Relaxed structures from a DFT study of these cases:
- Cu on In's site with added H near the interface of amorphous HfO2 on amorphous In2O3
- Cu on In's site near the interface of amorphous HfO2 on amorphous In2O3

They can include metastable forms and reference structures, such as a clean host or a free molecule. Learned potentials proposed many of the starting structures, and made any amorphous part.

A periodic cell (CuHf40In51O158, charge +4), relaxed in r2SCAN:
250
Lattice="11 0 0 0 11 0 0 0 26.2338" pbc="T T T"
O 10.867 9.505 -0.002
Hf 5.298 5.487 0.116
O 10.899 4.496 0.296
O 9.491 7.242 0.334
Hf 7.723 8.239 0.251
O 5.806 9.52 0.269
O 1.084 0.827 0.547
In 9.762 0.235 0.581
O 7.672 0.922 0.687
In 1.614 5.658 0.697
O 3.699 6.519 0.655
O 2.666 3.674 0.979
O 2.668 9.599 1.206
In 5.73 0.401 1.391
In 0.681 2.85 1.366
In 4.347 8.377 1.387
O 3.765 1.266 1.58
O 8.66 9.546 1.659
O 9.88 1.911 1.892
In 7.949 2.862 1.915
In 10.609 8.493 1.928
O 5.552 4.781 1.954
O 6.65 7.613 1.964
O 1.054 7.049 2.335
In 2.122 0.17 2.477
O 6.083 2.148 2.582
In 4.196 3.156 2.578
O 0.772 4.543 2.789
O 8.286 4.71 3.067
O 0.213 10.197 3.182
O 1.273 1.89 3.334
In 6.544 6.024 3.32
O 5.682 10.27 3.312
O 4.222 7.66 3.402
In 7.502 9.101 3.386
In 10.189 5.617 3.515
O 9.514 7.65 3.644
In 2.45 6.547 3.776
In 10.242 1.347 3.967
O 8.235 1.93 3.97
O 3.39 4.587 4.028
In 6.367 0.994 4.537
O 4.301 2.084 4.55
In 1.504 3.605 4.546
O 2.71 10.618 4.569
O 6.881 7.578 4.837
In 4.307 9.191 4.888
O 10.349 3.375 4.989
O 7.957 10.353 5.022
In 8.18 3.727 5.11
In 0.836 9.655 5.136
O 6.32 5.017 5.183
O 2.306 8.101 5.319
O 1.116 5.66 5.361
O 9.176 5.621 5.598
In 4.704 3.805 5.667
In 8.863 7.65 5.695
O 10.665 0.427 5.818
In 3.229 1.019 6.102
O 6.727 2.531 6.093
O 5.168 10.931 6.222
O 1.808 2.65 6.418
In 5.913 6.581 6.623
O 10.446 8.802 6.551
In 10.695 4.715 6.761
O 4.695 8.259 6.842
In 8.951 10.449 6.827
O 4.078 5.404 6.947
In 2.436 6.707 6.894
O 4.236 2.549 7.378
O 7.693 8.463 7.431
In 0.345 1.558 7.556
O 1.947 10.968 7.636
O 9.835 3.02 7.749
In 6.08 1.669 7.829
In 5.754 9.691 7.949
O 1.401 5.084 8.043
O 7.457 0.074 8.294
In 2.893 3.731 8.428
O 9.676 5.752 8.429
O 6.742 5.967 8.445
O 1.752 7.724 8.533
In 0.584 9.401 8.564
O 10.156 10.977 8.571
In 8.338 7.261 9.016
O 4.818 0.366 9.098
O 1.551 2.232 9.336
In 9.237 3.905 9.52
In 0.525 6.319 9.544
In 2.771 0.486 9.632
O 6.673 2.644 9.564
O 10.153 8.158 9.683
In 6.122 4.64 9.881
O 4.13 4.194 10.025
In 8.652 0.339 10.077
O 5.851 9.089 10.165
O 1.59 9.972 10.416
O 10.828 4.689 10.645
O 9.619 2.081 10.677
In 5.415 1.542 10.941
O 3.97 7.216 10.986
Cu 5.791 7.44 10.968
O 7.672 7.439 11.03
O 7.952 4.387 11.146
In 0.609 2.779 11.19
O 5.24 9.892 11.274
O 3.492 1.315 11.449
O 1.03 7.021 11.511
In 2.479 8.537 11.581
O 7.218 0.96 11.742
O 5.843 5.811 11.693
In 10.117 8.262 11.748
O 9.163 10.169 11.791
In 3.781 5.244 11.916
O 2.044 4.146 12.007
In 8.43 2.702 12.432
O 5.772 9.352 12.45
In 7.816 5.94 12.617
O 0.93 1.467 12.849
In 0.374 5.384 12.826
O 4.694 3.524 12.967
O 10.26 3.635 13.04
O 9.639 6.794 13.146
In 2.937 2.405 13.231
In 7.465 10.367 13.233
O 0.325 9.025 13.325
O 3.207 8.996 13.432
In 10.508 10.893 13.366
O 9.209 1.39 13.964
O 7.139 3.032 14.058
O 3.927 5.969 14.068
O 1.564 3.762 14.441
O 6.938 5.585 14.42
O 3.659 0.937 14.563
O 8.875 9.333 14.583
Hf 0.059 2.534 14.693
Hf 5.493 4.102 14.742
O 0.804 6.321 14.705
In 2.251 10.364 14.707
Hf 4.286 7.941 14.767
O 6.195 8.072 14.95
O 6.911 0.224 15.069
Hf 10.537 7.937 15.117
O 0.525 0.449 15.228
Hf 2.442 5.354 15.525
Hf 7.943 2.08 15.679
O 9.564 3.494 15.68
O 1.272 8.779 15.725
O 3.646 3.721 15.857
O 9.188 6.415 16.116
O 3.88 9.641 16.074
Hf 4.911 0.562 16.186
O 5.915 2.517 16.229
Hf 7.145 6.735 16.196
O 3.366 7.064 16.353
Hf 8.157 9.979 16.474
O 9.201 0.72 16.604
O 5.722 5.297 16.556
O 0.842 2.426 16.674
O 9.937 8.962 16.911
Hf 9.334 4.691 17.293
O 1.831 4.965 17.381
O 7.227 8.372 17.368
Hf 2.345 8.48 17.423
O 6.347 10.829 17.437
Hf 0.134 0.728 17.453
O 7.992 3.16 17.534
O 3.58 1.041 17.57
Hf 2.588 3.016 17.648
Hf 6.228 3.993 17.976
O 1.362 10.222 18.046
O 0.798 7.367 18.111
O 7.625 5.618 18.17
O 4.422 3.336 18.521
O 10.613 4.428 18.744
O 8.545 10.105 18.771
O 10.055 1.494 19.019
O 1.5 1.584 18.962
Hf 10.207 8.57 18.962
Hf 6.543 9.623 19.04
O 3.241 8.96 19.225
Hf 2.925 0.071 19.422
Hf 1.268 5.738 19.355
O 5.83 7.823 19.506
O 2.137 3.802 19.61
O 3.205 6.174 19.633
O 9.014 7.252 19.797
O 4.981 10.726 19.829
O 6.121 4.47 20.041
Hf 0.214 2.878 20.108
Hf 7.135 6.386 20.217
Hf 8.92 0.498 20.393
O 10.532 9.939 20.376
Hf 4.096 3.62 20.49
O 7.203 1.747 20.561
O 0.456 7.467 20.597
Hf 4.043 7.579 20.619
O 3.655 1.644 20.778
O 7.182 10.18 20.988
O 0.312 4.906 21.138
O 1.983 10.643 21.224
O 9.567 2.43 21.297
O 8.451 5.108 21.254
Hf 5.627 0.728 21.49
O 5.491 6.569 21.633
Hf 7.471 3.44 21.78
Hf 9.875 6.527 21.84
Hf 0.867 9.065 21.837
O 1.081 2.414 21.945
O 3.197 4.663 21.945
O 7.817 7.539 21.976
O 5.381 2.828 22.096
O 2.756 7.936 22.139
O 9.245 0.096 22.353
O 10 8.499 22.679
O 4.258 10.86 22.692
Hf 2.477 1.019 22.79
Hf 8.012 9.517 22.861
Hf 1.304 4.409 22.979
Hf 10.224 1.71 23.231
O 6.504 4.709 23.239
O 0.505 6.388 23.248
O 6.756 0.26 23.464
O 8.214 2.733 23.462
Hf 4.448 4.331 23.543
Hf 6.619 6.712 23.473
O 0.792 0.479 23.72
O 6.163 8.747 23.654
O 2.978 2.771 23.781
O 10.736 3.59 23.918
O 9.012 6.276 23.914
O 1.166 8.932 23.906
Hf 2.634 7.249 24.131
O 4.662 6.305 24.208
O 2.5 5.19 24.432
Hf 5.022 10.266 24.502
Hf 10.431 7.836 24.734
O 3.112 0.366 24.825
O 8.569 9.028 24.801
O 9.338 1.09 24.975
Hf 7.389 1.73 25.032
O 3.54 8.854 25.014
In 9.347 4.616 25.179
O 5.447 1.086 25.527
O 4.909 3.777 25.456
O 6.812 6.609 25.63
Hf 1.777 10.061 25.596
O 1.226 7.276 25.674
In 3.466 2.183 25.846
O 7.816 3.538 26.101

A periodic cell (CuHf40In51O158, charge +2, net moment 2 μB), relaxed in r2SCAN:
250
Lattice="11 0 0 0 11 0 0 0 26.2338" pbc="T T T"
O 10.86 9.453 0.005
Hf 5.28 5.462 0.123
O 10.943 4.428 0.188
O 9.477 7.196 0.339
Hf 7.712 8.199 0.263
O 5.79 9.486 0.263
O 1.066 0.778 0.526
In 9.741 0.181 0.575
O 3.681 6.5 0.634
O 7.661 0.87 0.673
In 1.587 5.624 0.788
O 2.69 3.631 0.968
O 2.666 9.572 1.191
In 0.671 2.792 1.31
In 5.721 0.365 1.398
In 4.337 8.339 1.414
O 3.753 1.222 1.582
O 8.654 9.499 1.661
O 9.863 1.863 1.871
In 7.941 2.847 1.924
O 5.54 4.767 1.962
O 6.61 7.584 1.956
In 10.612 8.45 1.954
O 1.088 7.047 2.378
In 2.114 0.13 2.481
O 6.066 2.128 2.551
In 4.182 3.132 2.585
O 0.746 4.484 2.658
O 8.312 4.688 3.047
O 0.228 10.149 3.19
O 1.261 1.858 3.301
In 6.603 5.98 3.317
O 5.684 10.246 3.307
O 4.159 7.684 3.424
In 7.503 9.067 3.405
In 10.219 5.556 3.565
O 9.496 7.608 3.635
In 2.425 6.57 3.912
In 10.214 1.34 3.95
O 8.203 1.944 3.957
O 3.356 4.57 4.05
In 1.453 3.599 4.484
In 6.368 0.971 4.555
O 4.319 2.061 4.552
O 2.714 10.602 4.57
O 6.891 7.534 4.81
O 10.328 3.353 4.931
In 4.333 9.184 4.909
O 7.99 10.405 4.949
O 0.871 5.659 5.111
In 8.188 3.687 5.17
O 6.332 4.958 5.161
In 0.865 9.673 5.17
O 2.324 8.081 5.458
O 9.099 5.585 5.63
In 4.694 3.795 5.672
In 8.953 7.623 5.697
O 10.666 0.459 5.796
In 3.223 1.027 6.104
O 6.711 2.485 6.127
O 5.133 10.843 6.213
O 1.812 2.716 6.373
In 6.072 6.528 6.643
O 10.521 8.835 6.555
In 10.735 4.882 6.766
O 4.727 8.157 6.843
In 8.948 10.441 6.794
O 4.162 5.405 6.96
In 2.824 7.008 7.197
O 7.817 8.481 7.245
O 4.201 2.539 7.394
In 0.314 1.659 7.504
O 1.94 0.037 7.618
O 9.856 3.183 7.702
In 6.054 1.71 7.915
O 1.493 5.342 7.937
In 5.787 9.668 7.981
O 7.49 0.171 8.225
In 2.891 3.857 8.38
O 6.915 5.854 8.434
O 9.701 5.943 8.416
O 10.159 0.086 8.516
In 0.566 9.518 8.62
O 1.876 7.927 8.745
O 4.813 0.316 9.141
In 8.205 7.491 9.099
O 1.538 2.357 9.256
In 9.238 4.079 9.478
In 0.5 6.467 9.515
In 2.758 0.6 9.595
O 6.489 8.758 9.63
O 6.529 2.665 9.675
O 10.14 8.31 9.656
O 4.067 4.479 9.943
In 8.659 0.38 10.032
In 6.108 4.707 9.971
O 1.541 10.162 10.485
O 9.633 2.156 10.604
O 10.877 4.768 10.58
In 5.415 1.37 11.02
O 3.961 7.336 11.022
Cu 5.892 7.621 11.012
In 0.635 2.884 11.135
O 7.99 4.419 11.146
O 3.44 1.55 11.344
O 7.989 7.469 11.262
O 0.939 7.122 11.511
In 2.466 8.608 11.494
O 7.281 0.956 11.743
O 5.881 5.863 11.766
In 9.989 8.22 11.771
O 4.94 10.223 11.842
O 9.217 10.23 11.761
In 3.806 5.38 11.895
O 2.056 4.255 12.036
In 8.457 2.723 12.379
O 5.759 9.395 12.486
In 7.83 5.935 12.679
O 0.956 1.555 12.789
In 0.39 5.45 12.823
O 4.684 3.572 12.988
O 10.284 3.667 13.015
In 2.944 2.468 13.214
In 7.563 10.395 13.225
In 10.627 10.969 13.187
O 9.686 6.758 13.311
O 3.131 8.935 13.45
O 0.223 9.039 13.363
O 9.23 1.37 13.915
O 7.148 3.03 14.021
O 3.96 5.944 14.132
O 3.659 0.933 14.523
O 1.577 3.752 14.465
O 6.98 5.552 14.5
O 8.768 9.234 14.62
Hf 0.055 2.548 14.665
Hf 5.493 4.112 14.732
O 0.85 6.333 14.741
In 2.244 10.35 14.696
Hf 4.252 7.921 14.775
O 6.152 8.034 15.012
O 6.903 0.23 15.051
Hf 10.514 7.931 15.096
O 0.535 0.473 15.168
Hf 2.45 5.343 15.538
Hf 7.937 2.075 15.634
O 9.56 3.491 15.662
O 1.25 8.796 15.742
O 3.643 3.691 15.89
O 3.861 9.643 16.076
Hf 4.895 0.554 16.156
O 5.914 2.506 16.207
O 9.187 6.409 16.183
Hf 7.129 6.718 16.231
O 3.348 7.061 16.383
Hf 8.133 9.965 16.46
O 9.188 0.708 16.577
O 5.691 5.291 16.597
O 0.819 2.413 16.678
O 9.93 8.992 16.923
Hf 9.328 4.67 17.287
Hf 0.111 0.704 17.416
O 1.826 4.949 17.396
O 7.239 8.361 17.405
Hf 2.315 8.474 17.416
O 6.317 10.8 17.42
O 7.981 3.141 17.509
O 3.563 1.018 17.552
Hf 2.582 2.994 17.631
Hf 6.215 3.962 17.969
O 0.78 7.354 18.124
O 1.337 10.212 18.064
O 7.613 5.583 18.197
O 4.42 3.281 18.529
O 10.605 4.402 18.745
O 8.524 10.105 18.784
O 10.049 1.46 19.005
O 1.491 1.561 18.958
Hf 10.189 8.557 18.955
Hf 6.529 9.606 19.031
O 3.227 8.943 19.227
Hf 1.26 5.714 19.349
Hf 2.908 0.051 19.411
O 5.817 7.805 19.514
O 2.133 3.776 19.607
O 3.193 6.156 19.642
O 9.004 7.233 19.803
O 4.968 10.713 19.822
O 6.106 4.439 20.048
Hf 0.211 2.846 20.09
Hf 7.12 6.36 20.214
Hf 8.911 0.471 20.386
O 10.515 9.911 20.386
Hf 4.088 3.579 20.487
O 7.192 1.717 20.556
O 0.445 7.444 20.61
Hf 4.028 7.563 20.623
O 3.637 1.609 20.791
O 7.16 10.15 20.997
O 0.307 4.881 21.131
O 8.442 5.081 21.25
O 1.975 10.606 21.22
O 9.562 2.397 21.284
Hf 5.619 0.693 21.491
O 5.477 6.548 21.634
Hf 7.458 3.412 21.771
Hf 9.864 6.502 21.835
Hf 0.856 9.036 21.848
O 1.077 2.38 21.933
O 3.189 4.625 21.931
O 7.807 7.511 21.978
O 5.375 2.789 22.096
O 2.743 7.904 22.152
O 9.226 0.065 22.351
O 9.988 8.469 22.69
O 4.252 10.821 22.691
Hf 2.474 0.987 22.781
Hf 8.001 9.484 22.864
Hf 1.293 4.378 22.964
Hf 10.215 1.672 23.216
O 6.494 4.682 23.222
O 0.486 6.349 23.252
O 6.749 0.223 23.473
O 8.196 2.692 23.45
Hf 4.433 4.307 23.538
Hf 6.609 6.681 23.475
O 0.781 0.433 23.693
O 6.15 8.715 23.652
O 2.979 2.732 23.776
O 10.706 3.559 23.865
O 8.992 6.244 23.911
O 1.149 8.883 23.923
O 4.657 6.279 24.208
Hf 2.619 7.206 24.151
O 2.51 5.149 24.394
Hf 5.011 10.227 24.509
Hf 10.421 7.788 24.748
O 3.1 0.336 24.82
O 8.552 8.99 24.809
O 9.338 1.061 24.97
Hf 7.382 1.694 25.033
O 3.527 8.825 25.006
In 9.337 4.574 25.159
O 4.918 3.752 25.444
O 5.436 1.056 25.525
O 6.802 6.571 25.63
Hf 1.768 10.031 25.599
O 1.209 7.203 25.686
In 3.482 2.15 25.844
O 7.816 3.496 26.095

A periodic cell (CuHf40In51O158, charge +3, net moment 1 μB), relaxed in r2SCAN:
250
Lattice="11 0 0 0 11 0 0 0 26.2338" pbc="T T T"
O 10.885 9.497 0.005
Hf 5.309 5.484 0.11
O 10.918 4.517 0.311
O 9.505 7.23 0.326
Hf 7.738 8.232 0.257
O 5.816 9.512 0.265
O 1.094 0.838 0.54
In 9.789 0.233 0.596
O 3.727 6.537 0.634
O 7.691 0.906 0.699
In 1.636 5.691 0.736
O 2.686 3.691 0.975
O 2.722 9.643 1.175
In 5.735 0.399 1.391
In 0.706 2.874 1.363
In 4.357 8.377 1.418
O 3.776 1.284 1.578
O 8.685 9.524 1.675
O 9.899 1.935 1.883
In 7.957 2.865 1.926
In 10.635 8.469 1.944
O 5.557 4.79 1.954
O 6.664 7.622 1.965
O 1.233 7.186 2.272
In 2.132 0.183 2.469
O 6.095 2.147 2.578
In 4.212 3.165 2.583
O 0.85 4.654 2.786
O 8.254 4.715 3.081
O 0.228 10.217 3.167
O 1.292 1.933 3.303
In 6.519 6.048 3.334
O 5.683 10.28 3.304
O 4.267 7.649 3.431
In 7.503 9.125 3.393
In 10.167 5.525 3.581
O 9.614 7.589 3.659
In 2.453 6.564 3.802
In 10.261 1.377 3.962
O 8.255 1.957 3.973
O 3.42 4.618 4.039
In 6.377 1.007 4.542
O 4.307 2.114 4.54
In 1.544 3.624 4.544
O 2.72 10.639 4.554
O 6.938 7.601 4.83
O 10.371 3.464 4.883
In 4.31 9.208 4.906
O 7.976 10.403 4.994
In 8.177 3.742 5.137
In 0.859 9.673 5.126
O 6.324 5.066 5.209
O 2.333 8.11 5.338
O 1.161 5.66 5.42
In 4.714 3.841 5.672
O 9.177 5.612 5.65
In 8.914 7.651 5.702
O 10.696 0.456 5.8
In 3.259 1.037 6.105
O 6.715 2.548 6.057
O 5.157 10.935 6.204
O 1.829 2.646 6.392
O 10.482 8.83 6.524
In 5.936 6.639 6.639
In 10.748 4.736 6.795
In 8.972 10.467 6.812
In 2.48 6.72 6.938
O 4.724 8.307 6.852
O 4.125 5.424 7.013
O 4.269 2.593 7.353
O 7.765 8.533 7.402
In 0.402 1.552 7.568
O 2.002 10.973 7.646
O 9.927 3.028 7.697
In 6.149 1.821 7.892
In 5.771 9.784 7.961
O 1.482 5.069 8.11
O 7.465 0.154 8.244
O 9.664 5.764 8.435
In 2.967 3.713 8.499
O 6.698 6.153 8.506
O 1.72 7.72 8.535
O 10.163 0.011 8.556
In 0.596 9.428 8.58
In 8.362 7.342 9.034
O 4.889 0.616 9.174
O 1.617 2.221 9.345
O 7.135 2.974 9.273
In 9.183 3.855 9.476
In 0.486 6.313 9.551
In 2.84 0.467 9.677
O 10.172 8.229 9.66
In 6.254 4.757 9.931
In 8.602 0.408 10.042
O 5.85 9.13 10.04
O 4.392 3.808 10.118
O 1.63 9.964 10.405
O 10.819 4.627 10.604
O 9.636 2.073 10.695
O 3.811 7.092 10.959
Cu 5.731 7.476 10.954
In 5.255 1.909 11.075
O 7.871 7.478 11.096
In 0.619 2.759 11.175
O 8.019 4.452 11.239
O 5.257 9.969 11.158
O 3.403 1.249 11.549
O 0.855 7.023 11.517
In 2.393 8.449 11.562
O 7.101 1.146 11.66
O 5.84 5.788 11.739
In 9.919 8.248 11.742
O 9.06 10.243 11.773
In 3.823 5.208 11.946
O 2.062 4.151 11.989
O 5.756 9.39 12.334
In 8.43 2.752 12.437
In 7.773 6.002 12.663
In 0.331 5.386 12.799
O 0.86 1.455 12.863
O 4.699 3.398 12.962
O 10.261 3.64 13.072
In 7.373 10.48 13.153
In 2.87 2.373 13.281
O 9.614 6.806 13.271
O 0.263 9.02 13.281
O 3.18 8.912 13.415
In 10.429 10.872 13.366
O 9.152 1.393 13.96
O 7.121 3.044 14.084
O 3.964 5.873 14.116
O 1.551 3.721 14.443
O 6.914 5.572 14.47
O 8.829 9.358 14.538
O 3.594 0.884 14.586
In 2.192 10.305 14.641
Hf 0.025 2.509 14.689
O 0.81 6.292 14.696
Hf 5.468 4.089 14.754
Hf 4.26 7.898 14.773
O 6.848 0.224 15.04
O 6.162 8.05 14.986
Hf 10.492 7.896 15.072
O 0.483 0.419 15.224
Hf 2.417 5.313 15.528
Hf 7.905 2.065 15.683
O 9.541 3.466 15.7
O 1.232 8.749 15.698
O 3.618 3.665 15.865
O 9.161 6.384 16.142
O 3.838 9.599 16.063
Hf 4.869 0.525 16.175
O 5.883 2.49 16.243
Hf 7.113 6.699 16.227
O 3.325 7.029 16.352
Hf 8.121 9.946 16.42
O 9.159 0.687 16.595
O 5.679 5.263 16.586
O 0.821 2.394 16.676
O 9.896 8.935 16.88
Hf 9.312 4.664 17.303
Hf 0.096 0.698 17.435
O 1.813 4.927 17.385
O 7.226 8.353 17.378
Hf 2.308 8.47 17.393
O 6.317 10.788 17.413
O 7.967 3.133 17.547
O 3.557 0.998 17.582
Hf 2.567 2.976 17.649
Hf 6.202 3.956 17.987
O 1.308 10.188 18.049
O 0.776 7.339 18.1
O 7.596 5.59 18.183
O 4.402 3.289 18.53
O 10.599 4.404 18.75
O 8.536 10.092 18.769
Hf 10.185 8.552 18.934
O 10.035 1.478 19.012
O 1.48 1.551 18.966
Hf 6.542 9.604 19.025
O 3.212 8.937 19.209
Hf 1.255 5.716 19.347
Hf 2.905 0.042 19.421
O 5.82 7.804 19.496
O 2.122 3.774 19.613
O 3.194 6.147 19.628
O 9.001 7.233 19.787
O 4.969 10.694 19.829
Hf 0.203 2.853 20.105
O 6.097 4.447 20.05
Hf 7.12 6.366 20.217
Hf 8.915 0.474 20.39
O 10.519 9.909 20.367
Hf 4.081 3.588 20.492
O 7.196 1.726 20.559
O 0.444 7.438 20.587
Hf 4.032 7.561 20.6
O 3.643 1.613 20.783
O 7.177 10.161 20.989
O 0.304 4.883 21.139
O 8.441 5.086 21.246
O 1.968 10.624 21.232
O 9.561 2.41 21.298
Hf 5.621 0.701 21.486
O 5.482 6.564 21.63
Hf 7.464 3.417 21.78
Hf 9.867 6.505 21.832
Hf 0.857 9.036 21.821
O 3.191 4.644 21.938
O 1.073 2.393 21.95
O 7.815 7.52 21.971
O 5.373 2.802 22.098
O 2.749 7.916 22.124
O 9.254 0.077 22.354
O 9.995 8.478 22.672
O 4.258 10.839 22.694
Hf 2.479 1.003 22.794
Hf 8.012 9.501 22.86
Hf 1.3 4.395 22.977
Hf 10.226 1.696 23.234
O 6.501 4.696 23.227
O 0.499 6.372 23.241
O 6.762 0.243 23.467
O 8.213 2.711 23.46
Hf 4.443 4.323 23.538
Hf 6.622 6.698 23.472
O 0.801 0.478 23.746
O 6.17 8.732 23.656
O 2.975 2.761 23.78
O 10.737 3.577 23.929
O 9.009 6.261 23.91
O 1.162 8.925 23.892
Hf 2.638 7.242 24.12
O 4.671 6.297 24.205
O 2.512 5.183 24.411
Hf 5.032 10.254 24.508
Hf 10.438 7.828 24.729
O 3.129 0.368 24.824
O 8.578 9.021 24.802
O 9.347 1.073 24.981
Hf 7.404 1.716 25.041
O 3.539 8.854 24.985
In 9.363 4.621 25.196
O 4.917 3.771 25.449
O 5.462 1.08 25.531
O 6.826 6.602 25.63
Hf 1.785 10.063 25.583
O 1.233 7.261 25.652
In 3.474 2.184 25.847
O 7.833 3.528 26.103

A periodic cell (CuHf40In51O158, charge +4), relaxed in HSE06:
250
Lattice="11 0 0 0 11 0 0 0 26.2338" pbc="T T T"
O 10.862 9.499 0.012
Hf 5.276 5.495 0.114
O 10.915 4.464 0.269
Hf 7.733 8.224 0.291
O 5.768 9.509 0.31
O 9.494 7.243 0.355
O 1.059 0.851 0.546
In 9.751 0.218 0.607
O 3.675 6.519 0.633
O 7.667 0.896 0.707
In 1.589 5.646 0.722
O 2.658 3.668 0.985
O 2.621 9.658 1.173
In 4.236 8.396 1.318
In 5.716 0.403 1.407
In 0.664 2.847 1.366
O 3.761 1.282 1.591
O 8.677 9.537 1.699
O 9.872 1.892 1.914
In 7.952 2.839 1.926
In 10.628 8.468 1.943
O 5.534 4.804 1.959
O 6.72 7.607 2.002
O 1.142 7.082 2.29
In 2.099 0.191 2.47
O 6.082 2.156 2.582
In 4.199 3.172 2.578
O 0.742 4.554 2.775
O 8.287 4.685 3.082
O 0.238 10.18 3.183
O 1.251 1.902 3.335
In 6.59 6.012 3.305
O 4.185 7.747 3.344
In 7.474 9.123 3.4
O 5.689 10.314 3.351
In 10.18 5.567 3.587
O 9.609 7.595 3.669
In 2.465 6.577 3.765
In 10.234 1.378 3.989
O 8.228 1.94 3.995
O 3.36 4.615 4.012
In 1.498 3.622 4.529
In 6.363 1.027 4.551
O 4.292 2.138 4.553
O 2.709 10.642 4.586
O 6.933 7.565 4.825
In 4.29 9.223 4.858
O 10.332 3.413 4.976
O 7.96 10.347 5.036
In 8.15 3.742 5.119
In 0.839 9.663 5.127
O 6.297 5.035 5.164
O 1.079 5.661 5.348
O 2.306 8.102 5.312
O 9.141 5.617 5.649
In 4.675 3.852 5.665
In 8.891 7.658 5.681
O 10.659 0.437 5.814
In 3.229 1.055 6.097
O 6.715 2.567 6.1
O 5.186 0.03 6.246
O 1.785 2.644 6.387
O 10.458 8.818 6.532
In 5.912 6.609 6.597
In 10.68 4.705 6.77
O 4.775 8.339 6.773
In 8.96 10.445 6.827
O 4.07 5.485 6.879
In 2.378 6.688 6.862
O 4.213 2.608 7.379
O 7.734 8.485 7.436
In 0.356 1.552 7.552
O 1.948 10.989 7.646
In 6.049 1.682 7.804
O 9.867 3.019 7.772
In 5.8 9.727 7.918
O 1.389 5.076 8.033
O 7.473 0.107 8.3
O 9.674 5.743 8.45
O 6.718 5.991 8.428
In 2.869 3.734 8.464
O 1.718 7.712 8.492
In 0.593 9.402 8.572
O 10.169 10.967 8.564
In 8.338 7.252 9
O 4.813 0.349 9.072
O 1.558 2.229 9.347
In 9.266 3.909 9.534
In 0.523 6.325 9.539
In 2.776 0.487 9.631
O 6.589 2.648 9.553
O 10.151 8.153 9.683
In 6.104 4.644 9.855
O 4.093 4.339 9.986
In 8.691 0.34 10.071
O 5.848 9.097 10.186
O 1.63 9.955 10.402
O 10.851 4.69 10.64
O 9.634 2.085 10.676
In 5.456 1.437 10.902
Cu 5.788 7.445 10.978
O 7.652 7.415 10.997
O 7.948 4.365 11.128
O 3.979 7.249 11.054
In 0.622 2.791 11.198
O 5.302 9.892 11.25
O 3.532 1.355 11.413
O 1.024 7.027 11.501
In 2.464 8.536 11.617
O 7.256 0.956 11.727
O 5.845 5.811 11.66
In 10.105 8.251 11.742
O 9.188 10.17 11.784
In 3.779 5.26 11.923
O 2.047 4.155 12.014
In 8.446 2.7 12.431
O 5.83 9.37 12.428
In 7.803 5.923 12.591
O 0.953 1.465 12.83
In 0.371 5.388 12.814
O 4.672 3.565 12.996
O 10.279 3.626 13.031
O 9.624 6.768 13.102
In 2.96 2.402 13.216
In 7.5 10.38 13.235
O 0.292 9.012 13.32
In 10.547 10.899 13.335
O 3.2 9.037 13.444
O 9.226 1.371 13.946
O 7.157 3.029 14.051
O 3.888 6.003 14.059
O 1.589 3.739 14.445
O 6.929 5.591 14.397
O 3.667 0.949 14.571
O 8.853 9.3 14.591
Hf 0.076 2.527 14.684
Hf 5.508 4.097 14.747
O 0.787 6.307 14.69
In 2.267 10.379 14.75
Hf 4.264 7.948 14.774
O 6.165 8.059 14.98
O 6.927 0.222 15.066
Hf 10.535 7.937 15.114
O 0.532 0.445 15.206
Hf 2.436 5.351 15.515
Hf 7.957 2.07 15.669
O 9.58 3.475 15.678
O 1.271 8.771 15.721
O 3.661 3.744 15.876
O 9.184 6.401 16.111
O 3.87 9.645 16.088
Hf 4.919 0.564 16.193
O 5.927 2.507 16.221
Hf 7.144 6.732 16.189
O 3.351 7.065 16.355
O 5.744 5.284 16.549
Hf 8.161 9.969 16.477
O 9.209 0.71 16.6
O 0.856 2.407 16.668
O 9.936 8.953 16.914
Hf 9.336 4.68 17.287
O 1.819 4.958 17.373
O 7.238 8.361 17.376
Hf 2.332 8.474 17.433
O 6.349 10.809 17.431
Hf 0.137 0.728 17.457
O 7.994 3.155 17.516
O 3.59 1.042 17.574
Hf 2.596 3.018 17.641
Hf 6.236 3.986 17.975
O 1.379 10.23 18.032
O 0.785 7.366 18.122
O 7.629 5.602 18.172
O 4.431 3.327 18.523
O 10.611 4.412 18.74
O 8.543 10.098 18.779
O 10.064 1.477 19.028
O 1.505 1.581 18.961
Hf 10.185 8.55 18.969
Hf 6.545 9.611 19.042
O 3.235 8.961 19.23
Hf 1.263 5.724 19.346
Hf 2.925 0.066 19.426
O 5.827 7.817 19.519
O 2.144 3.795 19.6
O 3.187 6.193 19.626
O 8.991 7.244 19.815
O 4.987 10.715 19.835
O 6.121 4.459 20.041
Hf 0.219 2.866 20.11
Hf 7.125 6.374 20.235
Hf 8.927 0.485 20.406
O 10.534 9.92 20.372
Hf 4.103 3.596 20.487
O 7.211 1.735 20.583
O 0.43 7.451 20.598
Hf 4.036 7.576 20.624
O 3.659 1.625 20.786
O 7.186 10.172 20.996
O 0.315 4.884 21.127
O 1.978 10.632 21.235
O 9.581 2.398 21.306
O 8.443 5.095 21.264
Hf 5.636 0.71 21.496
O 5.483 6.568 21.642
Hf 7.464 3.431 21.798
Hf 9.867 6.514 21.849
Hf 0.858 9.045 21.836
O 1.087 2.398 21.949
O 3.202 4.642 21.927
O 7.811 7.52 22.002
O 5.384 2.817 22.092
O 2.743 7.931 22.141
O 9.257 0.072 22.364
O 9.993 8.479 22.685
O 4.265 10.858 22.704
Hf 2.49 1.019 22.789
Hf 8.008 9.503 22.879
Hf 1.304 4.398 22.962
Hf 10.225 1.691 23.244
O 6.497 4.705 23.241
O 0.506 6.375 23.226
O 6.757 0.244 23.479
O 8.216 2.709 23.471
Hf 4.435 4.333 23.54
Hf 6.606 6.709 23.494
O 6.154 8.744 23.665
O 0.814 0.479 23.752
O 2.985 2.769 23.782
O 10.735 3.576 23.9
O 9.025 6.251 23.94
O 1.145 8.92 23.912
Hf 2.611 7.247 24.139
O 4.662 6.302 24.224
O 2.516 5.187 24.386
Hf 5.017 10.263 24.516
Hf 10.42 7.819 24.744
O 3.13 0.389 24.829
O 8.556 8.999 24.812
O 9.342 1.066 24.992
Hf 7.401 1.708 25.05
O 3.508 8.868 25.024
In 9.359 4.581 25.173
O 5.458 1.075 25.546
O 4.906 3.78 25.456
Hf 1.736 10.12 25.56
O 6.801 6.612 25.651
O 1.198 7.217 25.654
In 3.478 2.195 25.853
O 7.85 3.504 26.114
